Computed values

At the MACE-MPA-0 (machine-learned potential) level, MnCoPd in I4mm (remark: doubtful: it relaxed to a cell whose proportions differ from the given one's by over 8%) shows an elastic tensor component C$_{44}$ of 94.88 GPa, a ν$_{VRH}$ of 0.331, a longitudinal sound speed in the polycrystalline material of 4.644 km s⁻¹, a polycrystalline shear wave velocity of 2.334 km s⁻¹ and a Debye temperature from elastic constants of 327.9 K.
At the GGA-PBEsol level, ordered Sn$_{0.5}$Ge$_{0.5}$Te in Pm shows a theoretical band gap of 0.16 eV.
At the GGA-PBEsol level, ordered Hf$_{0.6}$Zr$_{0.4}$O$_{2}$ in R-3m (at 12 GPa) shows a relative volume change of -4.062 %.
According to MACE-MPA-0 (machine-learned potential), inverse Heusler Mn$_{2}$CoAl (+2.4% biaxial strain in the (001) plane, other dimensions held) (remark: without LO-TO splitting) has a highest phonon wavenumber at q = 0 (without LO–TO splitting) of 256 cm⁻¹.
According to GGA-PBE, ZrSi5N8 in Pm (-0.8% biaxial strain in the (100) plane) has an average volume per atom of 11.6 Å³/atom.
According to optB88-vdW, TaNbO$_{5}$ in P2/m (+2.4% biaxial strain in the (001) plane, other dimensions held) has a theoretical band gap of 2.40 eV.
At the rev-vdW-DF2 level, HfTe$_{2}$ in P-3m1 (remark: doubtful) shows an average Fermi velocity of 4.570 10⁵ m/s.
At the PBE+U level, Ca$_{3}$SmMn$_{4}$O$_{12}$ in Pm shows a lattice parameter a of 5.362 Å, a cell length b of 7.612 Å, a c-axis lattice parameter of 5.452 Å and a conventional unit-cell parameter β of 90.10 deg.
At the vdW-DF-C09 level, NiFe$_{2}$ in Fm-3m shows a formation energy of 0.61 eV atom⁻¹.
At the r²SCAN level, ErZn$_{5}$ in P6/mmm (remark: doubtful) shows a D(E) averaged from about 0.2 eV below to about 0.2 eV above E$_{F}$ of 0.801 states/eV per atom.
According to r²SCAN, Ag$_{2}$SO$_{4}$ in Fddd (on the lattice of Na2SO4) has a CBM effective mass of 0.45 m0.
According to GGA-PBEsol, HfSiO$_{4}$ in P2 (+3% shear strain between [001] and [010]) has a nearest-neighbor distance averaged over all atoms of 1.709 Å, a d$_{min}$(O–first shell) of 1.617 Å and a longest O bond length in the first coordination shell of 1.935 Å.
At the GFN1-xTB (tight binding) level, In2Ga3AlN6 in Cm shows an isotropic shear modulus μ (Hill approximation) of 41.65 GPa, a Hill-averaged Young's modulus of 108.3 GPa, a ν$_{VRH}$ of 0.300, an empirical Vickers hardness estimate of 6.289 GPa, a longitudinal sound speed in the polycrystalline material of 5.210 km s⁻¹ and a polycrystalline shear wave velocity of 2.783 km s⁻¹.
At the rev-vdW-DF2 level, Sn$_{2}$PI in Pmc2$_{1}$ (-2.25% biaxial strain in the (100) plane, other dimensions held) shows a D(E$_{F}$) of 0.242 states/eV per atom, a strain-induced change in total energy of 4.859 meV/atom and a ⟨σ$_{∥}$⟩ (tension positive) of -1.171 GPa.
At the GGA-PBE level, ordered InAs$_{0.5}$Sb$_{0.5}$ in Cc shows an average volume per atom of 33.0 Å³/atom.
According to LDA, MgCdPI in P3m1 (-0.5% biaxial strain in the (0001) plane) has a strain-induced change in total energy of 0.554 meV/atom and a ⟨σ$_{∥}$⟩ (tension positive) of -0.559 GPa.